According to r²SCAN+rVV10, a 2D form of monoclinic MoSeTe (Cm, No. 8) (1 layer) has an electron band mass of 0.57 m0. At the PBE level, rhombohedral ScZnAlO₄ (R3m, No. 160) shows an electron band mass of 0.32 m0. According to LDA, a sheet of PtS2 (P-3m1) (2 layers) (remark: doubtful) has an electron band mass of 0.35 m0. At the PBE level, tetragonal Sr₂HfZrO₆ (I4/m, No. 87) shows an electron band mass of 0.67 m0. At the WC level, orthorhombic Sc₄AlGaN₆ (Cmmm, No. 65) (remark: doubtful: the gap is so narrow that the bands may be inverted) shows an electron band mass of 0.21 m0. At the PBEsol level, tetragonal Zn₂CdHgS₄ (P4̄2m, No. 111) shows an electron band mass of 0.12 m0. At the vdW-DF-C09 level, Sb3GaSeS3Te2 (Cm) (remark: doubtful: the gap is so narrow that the bands may be inverted) shows an electron band mass of 0.19 m0. According to GLLB-SC, a 2D form of delta-GaSe (4 layers) has an electron band mass of 0.15 m0. At the PBE level, monoclinic ZnHgS₂ (Cm, No. 8) shows an electron band mass of 0.08 m0. According to PBEsol, rhombohedral Sn₂ZrTiO₆ (R3m, No. 160) has an electron band mass of 1.30 m0. At the r²SCAN+D3(BJ) level, H2CdO2 (P-3m1) shows an electron band mass of 0.33 m0. According to LDA, rhombohedral InGaSSe (R3m, No. 160) has an electron band mass of 0.09 m0. At the LDA level, hexagonal TlMgCl₃ (P6₃/mmc, No. 194) shows an electron band mass of 0.55 m0. At the r2SCAN level, ZnCdAl4Se8 (C2) shows an electron band mass of 0.21 m0. At the PBEsol level, monoclinic CdMgZn₂S₃Se (Cm, No. 8) shows an electron band mass of 0.16 m0. At the LDA level, monoclinic Cu₄Mn₂SiGeS₈ (Pm, No. 6) shows an electron band mass of 1.36 m0.